Computed values

* tetragonal BaTiO3(001) thin film (space group P4mm) with aluminum (001) top and bottom electrodes shorted together, 17 cation planes thick, ending in BaO, fcc Al strained to fit the film, abrupt single-domain model: LDA on r²SCAN+rVV10 geometries (remark: the same calculation in HSE06 missed its lab check; an electrode reconstructed; sensitive to spin; carriers spilled into the film in r2SCAN+rVV10, so barriers and fields reflect a pinned band edge, not the interface; rough, as the potential in the film isn't linear) electron Schottky barrier height with polarization pointing away from the interface -0.41 eV, Φn (P pointing toward the interface) -0.43 eV, φBp at the interface where P points from the electrode into the film 2.14 eV, Φp (P pointing toward the interface) 2.15 eV
* wurtzite Al0.86Sc0.14N(0001) capacitor with short-circuited Pt(111) electrodes, 8-cation-layer monodomain film, zigzag-chain ordering of the minority cation, abrupt interfaces, face-centered cubic platinum strained to match: HSE06 band edges on the r²SCAN+rVV10 line-up (remark: this method missed its lab check) electron Schottky barrier height with polarization pointing away from the interface 2.76 eV, Φn (P pointing toward the interface) 2.98 eV, φBp at the interface where P points from the electrode into the film 2.12 eV, Φp (P pointing toward the interface) 1.90 eV
* short-circuited NiAl(001)/wz-AlN(0001)/NiAl(001) heterostructure with each electrode terminated by its Al plane, 8-cation-plane slab, NiAl in the CsCl structure epitaxially strained to the slab, atomically abrupt contacts, no domain walls: HSE06 band edges on the r²SCAN+rVV10 line-up (remark: this method missed its lab check; the electrode is strained by up to 6.0%) electron Schottky barrier height with polarization pointing away from the interface 1.95 eV, Φn (P pointing toward the interface) 2.90 eV, φBp at the interface where P points from the electrode into the film 3.75 eV, Φp (P pointing toward the interface) 2.79 eV
* a shorted capacitor of polar (Pca21) Hf0.5Zr0.5O2 (111) between Ru(0001) electrodes, 6 cation planes thick, ordered alloy, hcp Ru strained to fit the film, abrupt single-domain model, polarization counted from cubic fluorite, with 1/2 N added for each outermost cation at its top interface, polarized away from the top interface: PBEsol on r²SCAN+rVV10 geometries (remark: the same calculation in HSE06 missed its lab check) electron Schottky barrier height with polarization pointing away from the interface 1.82 eV, Φn (P pointing toward the interface) 1.75 eV, φBp at the interface where P points from the electrode into the film 2.19 eV, Φp (P pointing toward the interface) 2.26 eV
* polar o-phase (Pca21) ZrO2 (001) layer between two grounded Co-terminated CoSi2 (001) contacts, 8 cation planes in the film, lattice mismatch taken up by straining the CaF2-type CoSi2, sharp-interface monodomain model, polarization relative to the cubic fluorite parent: PBEsol on r²SCAN+rVV10 geometries (remark: the same calculation in HSE06 missed its lab check) electron Schottky barrier height with polarization pointing away from the interface 1.26 eV, Φn (P pointing toward the interface) 2.26 eV, φBp at the interface where P points from the electrode into the film 2.61 eV, Φp (P pointing toward the interface) 1.60 eV
* tetragonal BaTiO3(001) thin film (space group P4mm) with palladium (001) top and bottom electrodes shorted together, single-domain slab of 16 cation layers, bottom plane TiO2, top plane BaO, fcc Pd constrained to the slab's in-plane lattice, abrupt contacts, initially downward polarization spontaneously reversed to upward: r²SCAN+rVV10 (remark: the same calculation in HSE06 missed its lab check) electron Schottky barrier height with polarization pointing away from the interface 0.58 eV, Φn (P pointing toward the interface) 0.71 eV, φBp at the interface where P points from the electrode into the film 1.65 eV, Φp (P pointing toward the interface) 1.52 eV
* a shorted capacitor of tetragonal (P4mm) PbTiO3 (001) between Pt(001) electrodes, 17 cation planes thick, ending in PbO, fcc Pt strained to fit the film, abrupt single-domain model: HSE06 band edges on the r²SCAN+rVV10 line-up (remark: this method missed its lab check) electron Schottky barrier height with polarization pointing away from the interface 1.78 eV, Φn (P pointing toward the interface) 1.38 eV, φBp at the interface where P points from the electrode into the film 1.16 eV, Φp (P pointing toward the interface) 1.56 eV
* a shorted capacitor of wurtzite AlN (0001) between Zr-ended ZrB2(0001) electrodes, 8 cation planes thick, AlB2-type ZrB2 strained to fit the film, abrupt single-domain model: PBEsol in Quantum ESPRESSO on r²SCAN+rVV10 geometries (remark: the same calculation in HSE06 missed its lab check) electron Schottky barrier height with polarization pointing away from the interface 0.33 eV, Φn (P pointing toward the interface) 2.39 eV, φBp at the interface where P points from the electrode into the film 3.93 eV, Φp (P pointing toward the interface) 1.87 eV